| Formula | System | Theory | Remark | Result |
|---|---|---|---|---|
| amorphous InGaZnO4 (cooled at 270 K/ps) | O atom (neighbours Ga at 1.86 Å (which has 4 O), Ga at 2.10 Å (4 O), In at 2.16 Å (6 O), In at 2.23 Å (6 O); 2.35 Å from the defect) at interstitial H (charge -1; as H on metal; nearest metals Ga at 1.7 Å, Ga at 1.8 Å, Ga at 2.5 Å, In at 2.8 Å and Ga at 3.2 Å) | r2SCAN ΔSCF | not checked against measurements; a learned potential made the glass; usually not the lowest form at this charge; includes a lasting rearrangement of the glass; without the cell's charged background, about 0.2 eV higher per unit of positive charge | O 1s core-level binding energy shift relative to the O average in the defect-free film 0.45 eV |
| HfO2/SiO2/Si(001) | O atom (bonded to 1 Si at 1.61 Å and 1 Hf at 2.01 Å with an angle of 141°; 0.1 Å into the amorphous SiO2 from the SiO2/HfO2 interface nearest the channel's lower face) in a stack | HSE06 ΔSCF | atoms' shifts narrowly missed their lab check; one small model of the interface | ΔEB(O 1s) relative to the average inside the amorphous SiO2 on the upper channel face -1.35 eV |
| (101) surface of α-cristobalite SiO2 with a single-silanol density of 4.9 nm⁻² | O atom (bonded to C and Al; accepting an H bond from O; one of 2 alike) of intact adsorbed Al(OMe)3, surface concentration Γ = 0.61 nm⁻² | HSE06 ΔSCF on r2SCAN+rVV10 geometries | not checked against measurements | core-level O 1s binding-energy shift (relative to O bonded to C and Al in gaseous Al(OMe)3) -0.53 eV |
| SiO2 on Si(001) | O atom (bonded to 2 Si at 1.57 to 1.80 Å with an angle of 144°; 3.6 Å from the defect's centre; 3.1 Å into the amorphous SiO2 from the interface) at an O dangling bond (backed by one Si) (charge -1; 4.0 Å into the amorphous SiO2 from the interface) in a stack | HSE06 ΔSCF | atoms' shifts narrowly missed their lab check; one small model of the interface | O 1s chemical shift from the average binding energy in the bulk-like region of the amorphous SiO2 in the absence of the defect -2.62 eV |
| SiO2 on relaxed Si0.5Ge0.5(001) | O atom (bonded to 2 Si at 1.61 to 1.69 Å with an angle of 117°; 3.0 Å from the defect's centre; 0.4 Å into the amorphous SiO2 from the interface) at a Ge dangling bond (backed by two Si and one Ge) (charge -1; 1.0 Å into the Si0.5Ge0.5 from the interface) in a stack | PBEsol ΔSCF on HSE06 geometries | atoms' shifts narrowly missed their lab check; one small model of the interface; the alloy is an ordered stand-in | O 1s core-level shift relative to the same atom in the defect-free structure -0.48 eV; O 1s chemical shift due to initial-state effects, relative to the same atom in the defect-free system -0.44 eV; O 1s chemical shift due to final-state effects, relative to the same atom in the defect-free system -0.04 eV |
| amorphous indium gallium zinc oxide with an atomic ratio of In:Ga:Zn = 2:1:1 | O atom (neighbours Zn at 2.03 Å (which has 4 O), Zn at 2.03 Å (4 O), In at 2.13 Å (6 O), In at 2.25 Å (6 O)), quenched, defect-free, sample ID 4 | HSE06 ΔSCF on r2SCAN geometries | not checked against measurements; a learned potential made the glass | O 1s core-level binding energy shift relative to the O average in the defect-free film -0.31 eV |
| amorphous HfO2 with a surface OH density of 6.7 nm⁻² | O atom (in Cl4MoO; bonded to Mo) of reacted MoOCl4 (split into Cl3MoO (on O) and Cl (on Hf)), surface concentration Γ = 0.84 nm⁻² | HSE06 ΔSCF on r2SCAN+rVV10 geometries | not checked against measurements; one small patch, and a learned potential made the glass; other products may be lower; less sure, as electrons probably drifted into a level that the hole pulls down | O 1s binding energy shift relative to O bonded to Mo in gas-phase MoOCl4 -2.91 eV |
| amorphous InZnO_x (In/Zn = 1/3) | O atom (of a hydroxyl; neighbours Zn at 1.96 Å (which has 4 O), Zn at 2.10 Å (5 O), Zn at 2.13 Å (4 O); H at 0.981 Å; 0.98 Å from the defect) at interstitial H (charge +1; as a hydroxyl; nearest metals Zn at 2.5 Å, Zn at 2.5 Å, Zn at 2.6 Å, Zn at 2.6 Å and Zn at 2.6 Å) | r2SCAN ΔSCF | a learned potential made the glass; includes a lasting rearrangement of the glass; without the cell's charged background, about 0.2 eV higher per unit of positive charge | O 1s core-level binding energy shift relative to the O average in the defect-free film 1.50 eV |
| zircon-type hafnium(IV) silicate | hafnium monovacancy next to an oxygen monovacancy, charge -2, atom: O with 1 Si at 1.58 Å and 1 Hf at 2.06 Å, 2.2 Å from the defect | r2SCAN ΔSCF | such values missed their lab check | O 1s BE shift vs. pristine crystal -1.98 eV; initial-state contribution to the O 1s core-level shift relative to the perfect crystal -2.01 eV; screening contribution to the O 1s binding-energy shift with respect to the pristine crystal 0.03 eV |
| amorphous indium gallium zinc oxide with an atomic ratio of In:Ga:Zn = 1:3:6 | O atom (of a hydroxyl; neighbours Zn at 1.94 Å (which has 4 O), Zn at 2.07 Å (3 O), Ga at 2.34 Å (5 O); H at 0.979 Å; 0.98 Å from the defect) at interstitial H (charge -1; as a hydroxyl; nearest metals Zn at 2.4 Å, Zn at 2.5 Å, Ga at 2.8 Å, Ga at 2.9 Å and Zn at 2.9 Å) | LAK ΔSCF on r2SCAN geometries | a learned potential made the glass; it may ionize in a larger cell; metals trap two of the electrons, and in HSE06 such forms are almost never as stable as charge +1; without the cell's charged background, about 0.2 eV higher per unit of positive charge | O 1s core-level binding energy shift relative to the O average in the defect-free film 0.77 eV |
| bare Si(100) in the p(2×2) buckled-dimer reconstruction | O atom (bonded to C; 4.1 Å above the adsorbate-free surface's top heavy atom) of intact adsorbed Mo(CO)6, surface concentration Γ = 0.85 nm⁻² | r2SCAN ΔSCF on r2SCAN+rVV10 geometries | not checked against measurements; at best metastable, as a reacted form is lower; less sure, as electrons probably drifted into a level that the hole pulls down | core-level O 1s binding-energy shift (relative to O bonded to C in gaseous hexacarbonylmolybdenum) -0.87 eV; final-state (screening) part of the O 1s shift (relative to O bonded to C in gaseous hexacarbonylmolybdenum) -1.53 eV |
| Al0.25Ga0.75N(0001) with an overlayer of Al2O3 | O atom (bonded to 3 Al at 1.77 to 1.81 Å; 5.4 Å into the amorphous Al2O3 from the interface at the Ga face (0001) of Al0.25Ga0.75N) in a stack | PBEsol ΔSCF on HSE06 geometries | atoms' shifts narrowly missed their lab check; one small model of the interface; the glass has partly ordered | O 1s BE shift (reference: mean peak position inside the amorphous Al2O3 film) 0.41 eV; initial-state shift ΔEB of the O 1s level relative to its mean in the interior of the amorphous Al2O3 0.22 eV; final-state part of the O 1s CLS (vs. a-Al2O3 interior mean) 0.19 eV |